Simulation summary

DFT-PBEsol gives TiZn2Si (P4/mmm) a DOS within ~0.2 eV of EF of 0.298 states/eV per atom, a ⟨vF⟩ of 6.230 10⁵ m/s, a VRH shear modulus G of 81.64 GPa, a VRH-averaged elastic modulus E of 202.6 GPa, a single-crystal elastic constant C11 of 238.3 GPa and a single-crystal elastic constant C12 of 83.80 GPa. DFT-r2SCAN predicts that TiMo2 (Fd-3m) has a DOS within ~0.4 eV of EF of 0.613 states/eV per atom and a highest zone-center phonon frequency of the computed cell of 359.6 cm⁻¹. DFT (LDA) predicts that YLu3Al4 (Im-3m) has a formation energy from the elements of -0.41 eV atom⁻¹. DFT-r2SCAN gives VTa4NbC6 (P-3m1) a DOS within ~0.4 eV of EF of 0.356 states/eV per atom. DFT-r2SCAN predicts that SrSnBr6 (Fm-3m) has a formation energy from the elements of -1.34 eV atom⁻¹. DFT-HSE06 gives AuPdSn (P4/nmm) an atomic volume of 18.9 Å³ per atom. rev-vdW-DF2 gives V2Se (P4/nmm) a DOS within ~0.2 eV of EF of 0.837 states/eV per atom. DFT-PBEsol gives NbPt (P4/mmm) a ρ(300 K) of 9.4 micro-ohm cm. DFT-r2SCAN predicts that La2Co2PbSi (P4mm) (on the lattice of La2Co2GeSi) has an avg. NN distance rNN of 2.578 Å and an average Pb-site bond length (4 nearest neighbors) of 2.591 Å. B3PW91 gives Tl2ZnF4 (I4/mmm) a computed minimum direct band gap of 5.234 eV. DFT-PBEsol predicts that Na5CuSbAs (R3m) (remark: doubtful) has a low-frequency dielectric constant of 21.7. DFT-PBEsol predicts that SnSi5N8 (Pm) has a direction-averaged hole mass mh (harmonic mean) of 1.263 mₑ, a VRH shear modulus G of 87.84 GPa, a VRH-averaged elastic modulus E of 227.1 GPa, a highest zone-center phonon frequency of the computed cell of 1070 cm⁻¹, a mixing energy relative to Si3N4 and Sn3N4 in the P63/m structure of 89.03 meV per atom and an isotropic Poisson ratio (VRH) of 0.293. DD-RSH-CAM gives N2SeS2O2 (C2/c) (at 2 GPa) a computed bandgap energy of 2.88 eV. DFT-r2SCAN gives Ba2Bi2O5 (Ima2) (remark: without LO-TO splitting) a highest optical phonon frequency at Γ of 588 cm⁻¹. PET-OMat-S (machine-learned potential) predicts that CaIrCoSi2 (I-4m2) has a VRH shear modulus G of 81.09 GPa, a VRH-averaged elastic modulus E of 200.4 GPa, a single-crystal elastic constant C11 of 235.0 GPa, a single-crystal elastic constant C12 of 86.81 GPa, a single-crystal elastic constant C13 of 74.40 GPa and a single-crystal elastic constant C33 of 202.0 GPa. EAM (force field) predicts that Fe7Al2 (P-3m1) (remark: without LO-TO splitting) has a highest optical phonon frequency at Γ of 332 cm⁻¹.